Calculated properties

tetragonal FePt₅ (P4/mmm), (101) facet, 8.0 Å thick film / GGA-PBEsol / magnetization M: 0.62 μB/atom
orthorhombic MgLa₂O₄ (Cmce) / HSE / a-axis lattice constant: 5.503 angstrom / unit-cell parameter b: 12.41 angstrom / lattice parameter c: 5.612 angstrom / density: 6.345 g/cm³ / mean nearest-neighbour (NN) spacing: 2.150 angstrom / separation of the closest pair of atoms: 1.974 angstrom
tetragonal SrPt₂Zn₄ (P4₂/mnm), (001) facet, 10.3 Å thick film / r²SCAN / surface formation energy: 1.20 J/m^2
AgCuSb (P4/nmm), (100) surface, 12.5 Å film / GGA-PBEsol / surface formation energy: 0.81 J/m^2
monoclinic SrTiF₅ (C2/c), Zr_Ti, 1 in every 4 substituted / GGA-PBEsol / net spin magnetic moment per cell: 4 μ_B / largest local spin magnetic moment μ_spin: 0.998 μ_B
tetragonal BeCd₄S₅ (I4̄) / GGA-PBEsol / calculated widest band gap in the vicinity of the Fermi level: 1.485 eV / calculated HOMO-LUMO energy gap ΔEHL: 1.485 eV
tetragonal Y₃TiGa₁₂ (P4/mmm) / GGA-PBEsol / DOS within ~0.4 eV of EF: 0.406 states/eV per atom
cubic Po₃Se (Im3̄m) / WC (remark: doubtful: the k-mesh, or the interpolation on it, may be too coarse) / G_Hill: 10.10 GPa / Young's modulus (Voigt–Reuss–Hill average): 28.59 GPa
In3Al2BAs6 (Cm) / HSE / calculated band gap Eg: 0.53 eV
trigonal NiAgCu₂In₂ (P3m1), (112̄0) facet, 6.6 Å thick film / HSE (remark: doubtful: it includes the strain energy of another functional's geometry) / surface formation energy: 1.05 J/m^2
MgAuSb, film, in (110) orientation,, thickness: approx. 11 Å, indexing: ordered cell, substitution: Cd for outermost Mg / vdW-DF2 / electron work function: 4.48 eV
triclinic Mo₃VSe₄Te₄ (P1) / r2SCAN+rVV10 / DOS within ~0.4 eV of EF: 0.377 states/eV per atom / spin polarization around the Fermi energy: -10.27 % / largest local spin magnetic moment μ_spin: 0.912 μ_B
monoclinic HfS₃ (P2₁/m), Ge_S (site 3 of 3), 1 in every 24 substituted / r2SCAN+D3(BJ) / a-axis lattice constant: 5.124 angstrom / unit-cell parameter b: 3.594 angstrom / lattice parameter c: 8.982 angstrom / ⟨d⟩ from the doped site to its 4 NNs: 2.799 angstrom / volume change per atom: 0.800 %
Mg2CuAl, (0001) film, about 13 Å thick (on the ordered crystal's own axes) / HLE17 / DOS within ~0.2 eV of EF: 0.335 states/eV per atom
cubic ZnCr₂Te₄ (Fd3̄m), neutral V_Cr, 28-atom cell, chemical potentials of the pure elements / HSE (remark: doubtful: it includes the strain energy of another functional's geometry) / defect formation enthalpy ΔHf: 3.43 eV
rutile MgF₂ (P4₂/mnm), (110) facet, 16.4 Å thick film / HISS (remark: doubtful: it includes the strain energy of another functional's geometry) / surface formation energy: 0.69 J/m^2